Computed values

| Crystal | Space group | Theory | Mean Bader basin volume (Rb) [Å³] | Mean Bader basin volume (Na) [Å³] | Mean Bader basin volume (Zr) [Å³] | Mean Bader basin volume (O) [Å³] |
|---|---|---|---|---|---|---|
| ZrNaRbO3 | No. 15 | r²SCAN | 26.0 | 8.5 | 11.4 | 18.3 |